Simulation summary

Compound; Case; Method; Remark; IR intensity per cell summed over both in-plane directions [km/mol]
amorphous SiO2 with 4.1 OH/nm²; "band of the Si-O stretch of OH bonded to Si (mixed with the motion of the slab's own bonds; 4 modes per cell) at the reacting site after the step O-H* + SiMe3(NEt2) → O-SiMe2(NEt2)* + CH4, 1.5 nm² cell"; PBEsol; "not checked against measurements; one small patch, and a learned potential made the glass; the product may have lower forms; rough, from few k-points"; 750